Computed values

[rev-vdW-DF2] adsorbed SiH3Cl on the Si-terminated tetragonal-phase WSi2(112) slab with a preadsorbed CH3 coverage of 4.8 nm⁻², periodic surface cell of 1.24 square nanometres: Si-H bond length within the adsorbate = 1.49 Å, Si-Cl bond length within the adsorbate = 2.07 Å